* Ga2O3 (amorphous), O atom (bonded to 3 Ga; 3.81 Å from the defect) at interstitial H (charge +1; as a hydroxyl; nearest metals Ga at 2.4 Å, Ga at 2.5 Å, Ga at 2.7 Å, Ga at 3.1 Å and Ga at 3.3 Å): HSE06 on r2SCAN geometries (remark: such values missed their lab check; a learned potential made the glass; includes a lasting rearrangement of the glass) NQCC C_Q for ¹⁷O 5.11 MHz
* InGaZnO4 (amorphous, quench rate = 3 K/ps), O atom (bonded to 1 In and 2 Ga; 3.60 Å from the defect) at an O vacancy (charge 0; the missing O was bonded to 2 Ga and 1 Zn; nearest metals Ga at 1.4 Å, Zn at 1.4 Å, Ga at 2.1 Å, Zn at 3.5 Å and Zn at 3.6 Å): r²SCAN (remark: such values missed their lab check; a learned potential made the glass) NQCC C_Q for ¹⁷O 5.23 MHz, EFG asymmetry parameter η 0.46
* amorphous oxide with a metal composition of In:Ga:Zn = 4:1:1, O atom (bonded to 4 In at 2.05 to 2.46 Å), defect-free, quenched sample 2: HSE06 on r2SCAN geometries (remark: such values missed their lab check; a learned potential made the glass) NQCC C_Q for ¹⁷O -2.83 MHz
* amorphous oxide with a metal composition of In:Ga:Zn = 1:2:1, O atom (bonded to 2 In and 2 Ga at 1.86 to 2.41 Å), defect-free, quenched sample 2: r²SCAN (remark: such values missed their lab check; a learned potential made the glass) NQCC C_Q for ¹⁷O -1.56 MHz, EFG asymmetry parameter η 0.67
* amorphous oxide with a metal composition of In:Ga:Zn = 1:1:2, O atom (bonded to 3 In and 1 Zn at 2.00 to 2.31 Å), defect-free, quenched sample 4: LAK on r2SCAN geometries (remark: such values missed their lab check; a learned potential made the glass) NQCC C_Q for ¹⁷O -3.09 MHz
* amorphous In-Ga-Zn oxide (In:Ga:Zn = 2:1:1), O atom (neighbours Ga at 1.90 Å (which has 5 O), In at 2.05 Å (4 O), In at 2.20 Å (5 O), In at 2.38 Å (7 O); 2.59 Å from the defect) at an O vacancy holding one H (charge +1; as H on metal; the missing O was bonded to 3 In and 1 Zn; nearest metals Zn at 1.9 Å, In at 2.2 Å, In at 2.4 Å, In at 2.6 Å and In at 3.5 Å): r²SCAN (remark: such values missed their lab check; a learned potential made the glass) NQCC C_Q for ¹⁷O 3.15 MHz, EFG asymmetry parameter η 0.40
* amorphous In-Ga-Zn oxide (In:Ga:Zn = 1:3:6), O atom (bonded to 2 Ga and 1 Zn at 1.78 to 2.16 Å), defect-free, quenched sample 2: r2SCAN with semicore states (remark: such values missed their lab check; a learned potential made the glass; the sign means little, as η is near 1) NQCC C_Q for ¹⁷O 4.66 MHz
* amorphous oxide with a metal composition of In:Ga:Zn = 4:2:3, O atom (bonded to 1 In and 2 Zn; 3.65 Å from the defect) at an O vacancy holding one H (charge -1; as H on metal; the missing O was bonded to 3 In and 1 Zn; nearest metals In at 2.2 Å, In at 2.2 Å, Zn at 2.3 Å, In at 2.3 Å and Ga at 3.2 Å): HSE06 on r2SCAN geometries (remark: such values missed their lab check; a learned potential made the glass; it may ionize in a larger cell; metals trap two of the electrons, and in HSE06 such forms are almost never as stable as charge +1) NQCC C_Q for ¹⁷O 4.23 MHz
* amorphous oxide with a metal composition of In:Ga:Zn = 2:1:2, O atom (bonded to 3 In; 3.94 Å from the defect) at interstitial H (charge +1; as a hydroxyl; nearest metals Ga at 2.4 Å, In at 2.4 Å, In at 2.7 Å, Zn at 2.8 Å and Zn at 3.0 Å): r²SCAN (remark: such values missed their lab check; a learned potential made the glass) NQCC C_Q for ¹⁷O 4.97 MHz, EFG asymmetry parameter η 0.23
* amorphous In-Zn oxide (In:Zn = 1:3), O atom (bonded to 1 In and 3 Zn; 1.85 Å from the defect) at interstitial H (charge -1; as a hydroxyl; nearest metals Zn at 2.2 Å, Zn at 2.4 Å, Zn at 2.4 Å, In at 2.6 Å and Zn at 2.7 Å): HSE06 on r2SCAN geometries (remark: such values missed their lab check; a learned potential made the glass; it may ionize in a larger cell; metals trap two of the electrons, and in HSE06 such forms are almost never as stable as charge +1; includes a lasting rearrangement of the glass) NQCC C_Q for ¹⁷O 3.33 MHz
* amorphous InZnO_x (In/Zn = 2/1), O atom (bonded to 4 In; 3.67 Å from the defect) at an O vacancy holding one H (charge +1; as H on metal; the missing O was bonded to 3 In and 1 Zn; nearest metals Zn at 2.2 Å, In at 2.2 Å, In at 2.3 Å, In at 2.3 Å and Zn at 3.4 Å): r²SCAN (remark: such values missed their lab check; a learned potential made the glass) NQCC C_Q for ¹⁷O 3.64 MHz, EFG asymmetry parameter η 0.77
* amorphous oxide with a metal composition of In:Ga:Zn = 5:1:3, O atom (bonded to 1 Ga and 3 Zn; 3.98 Å from the defect) at interstitial H (charge -1; as H on metal; nearest metals Zn at 1.7 Å, Zn at 1.8 Å, Zn at 1.9 Å, In at 3.3 Å and In at 3.3 Å): LAK on r2SCAN geometries (remark: such values missed their lab check; a learned potential made the glass; usually not the lowest form at this charge) NQCC C_Q for ¹⁷O 1.92 MHz
* amorphous In-Ga-Zn oxide (In:Ga:Zn = 10:1:1), O atom (bonded to 2 In and 1 Ga; 3.60 Å from the defect) at an O vacancy holding one H (charge +1; as H on metal; the missing O was bonded to 3 In; nearest metals In at 2.1 Å, In at 2.2 Å, In at 2.3 Å, In at 3.5 Å and In at 3.8 Å): LAK on r2SCAN geometries (remark: such values missed their lab check; a learned potential made the glass) NQCC C_Q for ¹⁷O 5.04 MHz
* amorphous oxide with a metal composition of In:Ga:Zn = 3:2:1, O atom (bonded to 1 In, 1 Ga and 1 Zn; 3.06 Å from the defect) at interstitial H (charge +1; as a hydroxyl; nearest metals Zn at 2.4 Å, Ga at 2.5 Å, In at 2.6 Å, In at 2.9 Å and Ga at 3.0 Å): HSE06 on r2SCAN geometries (remark: such values missed their lab check; a learned potential made the glass) NQCC C_Q for ¹⁷O 5.46 MHz
* amorphous InGaO_x (In/Ga = 3/1), O atom (bonded to 1 In and 2 Ga; 3.18 Å from the defect) at an O vacancy (charge 0; the missing O was bonded to 1 In and 2 Ga; nearest metals Ga at 1.6 Å, Ga at 1.9 Å, In at 2.0 Å, Ga at 3.2 Å and In at 3.2 Å): HSE06 on r2SCAN geometries (remark: such values missed their lab check; a learned potential made the glass) NQCC C_Q for ¹⁷O -4.08 MHz
* amorphous InZnO_x (In/Zn = 1/1), O atom (bonded to 3 In and 1 Zn; 3.27 Å from the defect) at interstitial H (charge -1; as a hydroxyl; nearest metals In at 2.6 Å, Zn at 2.6 Å, In at 2.6 Å, Zn at 2.7 Å and In at 2.9 Å): r²SCAN (remark: such values missed their lab check; a learned potential made the glass; it may ionize in a larger cell; metals trap two of the electrons, and in HSE06 such forms are almost never as stable as charge +1) NQCC C_Q for ¹⁷O -1.68 MHz, EFG asymmetry parameter η 0.70
* amorphous InGaO_x (In/Ga = 1/5), O atom (bonded to 1 In and 2 Ga at 1.84 to 2.10 Å) (the higher in coupling of 2 such), defect-free, quenched sample 2: HSE06 on r2SCAN geometries (remark: such values missed their lab check; a learned potential made the glass) NQCC C_Q for ¹⁷O 5.63 MHz
* amorphous GaZnO_x (Ga/Zn = 1/2), O atom (bonded to 3 Ga at 1.84 to 2.00 Å), defect-free, quenched sample 1: LAK on r2SCAN geometries (remark: such values missed their lab check; a learned potential made the glass) NQCC C_Q for ¹⁷O 4.39 MHz
* amorphous InZnO_x (In/Zn = 5/1), O atom (bonded to 4 In; 3.30 Å from the defect) at interstitial H (charge -1; as a hydroxyl; nearest metals In at 2.7 Å, In at 2.8 Å, In at 2.8 Å, In at 2.8 Å and In at 2.9 Å): HSE06 on r2SCAN geometries (remark: such values missed their lab check; a learned potential made the glass; metals trap two of the electrons, and in HSE06 such forms are almost never as stable as charge +1; includes a lasting rearrangement of the glass) NQCC C_Q for ¹⁷O 3.15 MHz
* amorphous In-Ga-Zn oxide (In:Ga:Zn = 3:1:1), O atom (bonded to 3 In at 2.03 to 2.09 Å), defect-free, quenched sample 2: LAK on r2SCAN geometries (remark: such values missed their lab check; a learned potential made the glass) NQCC C_Q for ¹⁷O 4.48 MHz
* amorphous oxide with a metal composition of In:Ga:Zn = 1:1:4, O atom (bonded to 1 In and 3 Zn; 2.98 Å from the defect) at an O vacancy holding two H (charge 0; as two H on metals; the missing O was bonded to 1 Ga and 2 Zn; nearest metals Zn at 1.8 Å, Zn at 1.9 Å, Ga at 2.4 Å, Zn at 3.3 Å and Ga at 3.3 Å): r²SCAN (remark: such values missed their lab check; a learned potential made the glass) NQCC C_Q for ¹⁷O 2.00 MHz, EFG asymmetry parameter η 0.06
* amorphous oxide with a metal composition of In:Ga:Zn = 2:1:3, O atom (bonded to 2 In and 2 Ga; 2.54 Å from the defect) at interstitial H (charge -1; as a hydroxyl; nearest metals Zn at 2.4 Å, Ga at 2.5 Å, In at 2.7 Å, In at 2.7 Å and In at 2.7 Å): LAK on r2SCAN geometries (remark: such values missed their lab check; a learned potential made the glass; metals trap two of the electrons, and in HSE06 such forms are almost never as stable as charge +1; includes a lasting rearrangement of the glass) NQCC C_Q for ¹⁷O 1.79 MHz
* amorphous oxide with a metal composition of In:Ga:Zn = 5:1:6, O atom (bonded to 2 In and 2 Zn at 1.94 to 2.16 Å), defect-free, quenched sample 2: HSE06 on r2SCAN geometries (remark: such values missed their lab check; a learned potential made the glass) NQCC C_Q for ¹⁷O -1.62 MHz
* In2O3 (amorphous), O atom (bonded to 4 In at 2.17 to 2.49 Å), defect-free, quenched sample 2: r²SCAN (remark: such values missed their lab check; a learned potential made the glass) NQCC C_Q for ¹⁷O 1.51 MHz, EFG asymmetry parameter η 0.54
* amorphous oxide with a metal composition of In:Ga:Zn = 1:4:1, O atom (bonded to 3 Ga; 2.94 Å from the defect) at an O vacancy (charge +2; the missing O was bonded to 1 In and 2 Ga; nearest metals In at 2.2 Å, Ga at 2.7 Å, Ga at 2.8 Å, In at 3.3 Å and Ga at 3.5 Å): r²SCAN (remark: such values missed their lab check; a learned potential made the glass) NQCC C_Q for ¹⁷O 5.88 MHz, EFG asymmetry parameter η 0.43
* amorphous oxide with a metal composition of In:Ga:Zn = 2:2:1, O atom (bonded to 2 In and 1 Ga; 2.94 Å from the defect) at interstitial H (charge -1; as H on metal; nearest metals Ga at 1.5 Å, Ga at 2.5 Å, In at 2.6 Å, In at 3.0 Å and In at 3.1 Å): HSE06 on r2SCAN geometries (remark: such values missed their lab check; a learned potential made the glass; usually not the lowest form at this charge; includes a lasting rearrangement of the glass) NQCC C_Q for ¹⁷O 4.95 MHz
* amorphous In-Ga-Zn oxide (In:Ga:Zn = 1:3:2), O atom (bonded to 2 Ga and 1 Zn at 1.84 to 2.00 Å), defect-free, quenched sample 4: LAK on r2SCAN geometries (remark: such values missed their lab check; a learned potential made the glass) NQCC C_Q for ¹⁷O 5.46 MHz